Crystal & Space group & Case & Functional & Remark & Surface energy [J/m2] \\
\hline
Ge$_{3}$Si$_{2}$C & P3m1 & (11-20)-oriented surface, 9.2 Å thick & r2SCAN+rVV10 & doubtful: it includes the strain energy of another functional's geometry & 0.74 \\